Calculated properties

| crystal | symmetry | system | functional | result |
|---|---|---|---|---|
| tetragonal CdZnSi₂P₄ | No. 82 | - | r2SCANh | formation energy per atom -0.3 eV per atom |
| rhombohedral HgSn₂As₂ (01-12) surface | No. 166 | - | r2SCAN+rVV10 | E_surf 0.5 J/m2 |
| cubic Ta₄Ni₂N (110) surface | No. 227 | NM calculation | DFT-r2SCAN | E_surf 3.1 J/m2 |
| CaMnC | P4/nmm | - | r2SCAN+rVV10 | net magnetic moment μ 0.0 μB per atom |